Computed values

Within GGA-PBEsol, monoclinic ordered AgInZrTe1.5Se1.5 (Pm) is found to have a GH of 17.46 GPa, a Hill-averaged Young's modulus of 44.64 GPa, a maximum zone-centre phonon frequency ω_max of the modelled cell of 221.4 cm⁻¹, an excess enthalpy over a mechanical mixture of P21/m AgInZrTe3 and P21/m AgInZrSe3 of 31.63 meV atom⁻¹, a Poisson's ratio (Voigt–Reuss–Hill average) of 0.278 and a longitudinal sound velocity vl (polycrystalline) of 2.952 km/s.
Within GGA-PBEsol, tetragonal YTeBr (P4/nmm) is found to have a GH of 28.17 GPa, a Hill-averaged Young's modulus of 73.59 GPa, an elastic tensor component C11 of 86.96 GPa, an elastic tensor component C12 of 60.03 GPa and an elastic tensor component C13 of 37.10 GPa.
ZrV4Mo (F-43m) was studied in GGA-PBEsol, where its GH equals 26.71 GPa, its Hill-averaged Young's modulus equals 76.53 GPa, its elastic tensor component C11 equals 213.5 GPa, its elastic tensor component C12 equals 177.0 GPa, its elastic tensor component C44 equals 34.48 GPa and its Poisson's ratio (Voigt–Reuss–Hill average) equals 0.433.
rhombohedral LaPdZn2 (R3m) was studied in SevenNet-l3i5 (machine-learned potential), where its GH equals 15.32 GPa, its Hill-averaged Young's modulus equals 42.80 GPa, its elastic tensor component C11 equals 97.13 GPa, its elastic tensor component C12 equals 62.48 GPa, its elastic tensor component C13 equals 54.63 GPa and its elastic tensor component C33 equals 89.13 GPa.
rhombohedral LuAlB2O6 (R-3) was studied in MACE-MPA-0 (machine-learned potential), where its GH equals 93.00 GPa, its Hill-averaged Young's modulus equals 237.5 GPa, its elastic tensor component C11 equals 384.1 GPa, its elastic tensor component C12 equals 131.0 GPa, its elastic tensor component C13 equals 92.95 GPa and its elastic tensor component C33 equals 244.3 GPa.
Within PET-OMat-S (machine-learned potential), tetragonal BeCd2Hg2Se5 (I-4m2) is found to have a GH of 17.78 GPa, a Hill-averaged Young's modulus of 47.41 GPa, an elastic tensor component C11 of 71.66 GPa, an elastic tensor component C12 of 25.62 GPa, an elastic tensor component C13 of 41.65 GPa and an elastic tensor component C33 of 67.97 GPa.
rhombohedral ordered Sr2NCl0.5I0.5 (R-3m) was studied in GGA-PBEsol, where its GH equals 29.99 GPa, its Hill-averaged Young's modulus equals 74.91 GPa, its elastic tensor component C11 equals 96.35 GPa, its elastic tensor component C12 equals 30.38 GPa and its elastic tensor component C13 equals 26.62 GPa.
Within GGA-PBEsol, cubic Ba2ZnSeO6 (Fm-3m) is found to have a GH of 57.49 GPa, a Hill-averaged Young's modulus of 150.5 GPa, an elastic tensor component C11 of 166.8 GPa, an elastic tensor component C12 of 113.6 GPa, an elastic tensor component C44 of 95.75 GPa and a Poisson's ratio (Voigt–Reuss–Hill average) of 0.309.
Ir4Cu5Pd (P2/m) was studied in PET-MAD-S 1.6 (machine-learned potential), where its GH equals 102.2 GPa, its Hill-averaged Young's modulus equals 261.0 GPa, its maximum zone-centre phonon frequency ω_max of the modelled cell equals 250.0 cm⁻¹, its excess enthalpy over a mechanical mixture of R-3m Ir2Pd3 and R-3m Ir2Cu3 equals -43.95 meV atom⁻¹, its Poisson's ratio (Voigt–Reuss–Hill average) equals 0.277 and its longitudinal sound velocity vl (polycrystalline) equals 4.693 km/s.
orthorhombic KAlH2 (Cmcm) was studied in GGA-PBEsol, where its GH equals 11.63 GPa, its Hill-averaged Young's modulus equals 29.16 GPa, its Poisson's ratio (Voigt–Reuss–Hill average) equals 0.254, its longitudinal sound velocity vl (polycrystalline) equals 4.823 km/s and its vt (polycrystal) equals 2.771 km/s.
rhombohedral ordered Mg0.2Hg0.4Zn0.4Te (R3m) was studied in GGA-PBEsol, where its GH equals 15.90 GPa, its Hill-averaged Young's modulus equals 42.46 GPa, its elastic tensor component C11 equals 67.24 GPa, its elastic tensor component C12 equals 30.92 GPa and its elastic tensor component C13 equals 28.63 GPa.
In experiments on TiN (Fm-3m), the Young's modulus is 440 GPa and the Poisson's ratio is 0.25. In experiments on TiN (cubic, Fm-3m), the shear modulus is 192 GPa. Within PET-OMAD-S (machine-learned potential), TiN (Pm-3m) is found to have a GH of 85.16 GPa, a Hill-averaged Young's modulus of 225.1 GPa, an elastic tensor component C11 of 383.5 GPa, an elastic tensor component C12 of 124.0 GPa, an elastic tensor component C44 of 63.82 GPa and a Poisson's ratio (Voigt–Reuss–Hill average) of 0.322.
CuRh2Al4 (Cmmm) was studied in PET-OMat-S (machine-learned potential), where its GH equals 62.96 GPa, its Hill-averaged Young's modulus equals 164.6 GPa, its Poisson's ratio (Voigt–Reuss–Hill average) equals 0.307, its longitudinal sound velocity vl (polycrystalline) equals 6.111 km/s, its vt (polycrystal) equals 3.226 km/s and its Debye temperature derived from elastic moduli equals 437.4 K.
GaBiTeSe (Cm) was studied in GGA-PBEsol, where its GH equals 25.74 GPa, its Hill-averaged Young's modulus equals 62.74 GPa, its maximum zone-centre phonon frequency ω_max of the modelled cell equals 130.3 cm⁻¹, its excess enthalpy over a mechanical mixture of R-3m GaBiTe2 and R-3m GaBiSe2 equals 12.72 meV atom⁻¹, its Poisson's ratio (Voigt–Reuss–Hill average) equals 0.219 and its longitudinal sound velocity vl (polycrystalline) equals 3.118 km/s.
rhombohedral In6GaP7 (R3m) was studied in PET-MAD-S 1.6 (machine-learned potential), where its GH equals 31.56 GPa, its Hill-averaged Young's modulus equals 81.65 GPa, its elastic tensor component C11 equals 114.2 GPa, its elastic tensor component C12 equals 44.26 GPa, its elastic tensor component C13 equals 37.40 GPa and its elastic tensor component C33 equals 126.9 GPa.
TaNb2C3 (P-6m2) was studied in SevenNet-l3i5 (machine-learned potential), where its GH equals 140.0 GPa, its Hill-averaged Young's modulus equals 363.2 GPa, its elastic tensor component C11 equals 456.3 GPa, its elastic tensor component C12 equals 193.8 GPa, its elastic tensor component C13 equals 170.8 GPa and its elastic tensor component C33 equals 751.6 GPa.
hexagonal TaZnNi (P6_3/mmc) was studied in PET-OMat-S (machine-learned potential), where its GH equals 59.26 GPa, its Hill-averaged Young's modulus equals 159.8 GPa, its elastic tensor component C11 equals 260.1 GPa, its elastic tensor component C12 equals 168.1 GPa, its elastic tensor component C13 equals 101.5 GPa and its elastic tensor component C33 equals 319.0 GPa.
Within MACE-MPA-0+D3(BJ) (machine-learned potential), monoclinic Ba3Mg2CdO6 (C2) is found to have a GH of 30.75 GPa, a Hill-averaged Young's modulus of 81.33 GPa, a maximum zone-centre phonon frequency ω_max of the modelled cell of 590.4 cm⁻¹, an excess enthalpy over a mechanical mixture of P3121 BaMgO2 and P3121 BaCdO2 of -1.412 meV atom⁻¹, a Poisson's ratio (Voigt–Reuss–Hill average) of 0.322 and a longitudinal sound velocity vl (polycrystalline) of 4.776 km/s.
trigonal Sc2YN3 (P-3m1) was studied in r²SCAN, where its GH equals 147.3 GPa, its Hill-averaged Young's modulus equals 352.8 GPa, its elastic tensor component C11 equals 389.9 GPa, its elastic tensor component C12 equals 99.62 GPa and its elastic tensor component C13 equals 90.66 GPa.
Within SevenNet-l3i5 (machine-learned potential), SrLaZn2Ga2 (P-3m1) is found to have a GH of 16.78 GPa, a Hill-averaged Young's modulus of 44.62 GPa, an elastic tensor component C11 of 85.80 GPa, an elastic tensor component C12 of 32.70 GPa, an elastic tensor component C13 of 36.30 GPa and an elastic tensor component C33 of 40.96 GPa.
Ta2PdRu5Si4 (I4/mmm) was studied in PET-MAD-S 1.6 (machine-learned potential), where its GH equals 82.38 GPa, its Hill-averaged Young's modulus equals 219.2 GPa, its maximum zone-centre phonon frequency ω_max of the modelled cell equals 377.0 cm⁻¹, its excess enthalpy over a mechanical mixture of P4/mmm TaRu3Si2 and P4/mmm TaPd3Si2 equals 5.851 meV atom⁻¹, its Poisson's ratio (Voigt–Reuss–Hill average) equals 0.330 and its longitudinal sound velocity vl (polycrystalline) equals 5.438 km/s.
Within PET-OMAD-S (machine-learned potential), orthorhombic Mg3S2Se (Immm) is found to have a GH of 48.53 GPa, a Hill-averaged Young's modulus of 119.6 GPa, a Poisson's ratio (Voigt–Reuss–Hill average) of 0.232, a longitudinal sound velocity vl (polycrystalline) of 6.534 km/s, a vt (polycrystal) of 3.858 km/s and a Debye temperature derived from elastic moduli of 482.6 K.
monoclinic CoNiAl5 (Cm) was studied in EAM (force field), where its GH equals 36.79 GPa, its Hill-averaged Young's modulus equals 96.78 GPa, its Poisson's ratio (Voigt–Reuss–Hill average) equals 0.316, its longitudinal sound velocity vl (polycrystalline) equals 5.854 km/s, its vt (polycrystal) equals 3.040 km/s and its Debye temperature derived from elastic moduli equals 410.3 K.
triclinic CaHgIn2F10 (P-1) was studied in GGA-PBEsol, where its GH equals 14.14 GPa, its Hill-averaged Young's modulus equals 36.32 GPa, its Poisson's ratio (Voigt–Reuss–Hill average) equals 0.284, its longitudinal sound velocity vl (polycrystalline) equals 3.104 km/s and its vt (polycrystal) equals 1.704 km/s.
rhombohedral ScAuO2 (R-3m) was studied in MACE-MPA-0+D3(BJ) (machine-learned potential), where its GH equals 32.87 GPa, its Hill-averaged Young's modulus equals 90.76 GPa, its elastic tensor component C11 equals 177.2 GPa, its elastic tensor component C12 equals 71.47 GPa, its elastic tensor component C13 equals 100.6 GPa and its elastic tensor component C33 equals 288.1 GPa.
Within PET-OMat-S (machine-learned potential), monoclinic Ta2Ru2IrCo3 (C2/m) is found to have a GH of 131.9 GPa, a Hill-averaged Young's modulus of 336.0 GPa, a Poisson's ratio (Voigt–Reuss–Hill average) of 0.274, a longitudinal sound velocity vl (polycrystalline) of 5.467 km/s, a vt (polycrystal) of 3.049 km/s and a Debye temperature derived from elastic moduli of 422.9 K.
rhombohedral CaY2TiO6 (R3) was studied in MACE-MPA-0 (machine-learned potential), where its GH equals 56.76 GPa, its Hill-averaged Young's modulus equals 147.5 GPa, its elastic tensor component C11 equals 234.0 GPa, its elastic tensor component C12 equals 115.8 GPa, its elastic tensor component C13 equals 70.15 GPa and its elastic tensor component C33 equals 160.7 GPa.
Within PET-MAD-S 1.6 (machine-learned potential), trigonal In3PAsSb (P3m1) is found to have a GH of 24.25 GPa, a Hill-averaged Young's modulus of 63.15 GPa, an elastic tensor component C11 of 88.35 GPa, an elastic tensor component C12 of 36.65 GPa, an elastic tensor component C13 of 32.06 GPa and an elastic tensor component C33 of 101.0 GPa.
When MgF2 (P42/mnm) is measured, the shear modulus is 53.9 GPa and the Young's modulus is 142 GPa (293 K). When MgF2 (tetragonal, P42/mnm) is measured, the Poisson's ratio is 0.271. fluorite-type MgF2 (Fm-3m) was studied in GGA-PBEsol, where its GH equals 39.51 GPa, its Hill-averaged Young's modulus equals 106.4 GPa, its energy relative to the rutile phase equals 137.1 meV atom⁻¹ and its Poisson's ratio (Voigt–Reuss–Hill average) equals 0.347.
tetragonal Cu2GaBTe4 (I-4) was studied in PET-MAD-S 1.6 (machine-learned potential), where its GH equals 31.34 GPa, its Hill-averaged Young's modulus equals 79.80 GPa, its elastic tensor component C11 equals 85.89 GPa, its elastic tensor component C12 equals 45.45 GPa, its elastic tensor component C13 equals 45.08 GPa and its elastic tensor component C33 equals 84.21 GPa.
Within r²SCAN, orthorhombic SrSnO3 (Cmcm) is found to have a GH of 79.83 GPa, a Hill-averaged Young's modulus of 201.9 GPa, a Poisson's ratio (Voigt–Reuss–Hill average) of 0.265, a longitudinal sound velocity vl (polycrystalline) of 6.271 km/s and a vt (polycrystal) of 3.547 km/s.
orthorhombic Nb2Mo3Si (Cmmm) was studied in PET-OMat-S (machine-learned potential), where its GH equals 51.32 GPa, its Hill-averaged Young's modulus equals 142.0 GPa, its maximum zone-centre phonon frequency ω_max of the modelled cell equals 287.1 cm⁻¹, its excess enthalpy over a mechanical mixture of Cmmm Nb5Si and Cmmm Mo5Si equals -2.834 meV atom⁻¹, its Poisson's ratio (Voigt–Reuss–Hill average) equals 0.384 and its longitudinal sound velocity vl (polycrystalline) equals 5.614 km/s.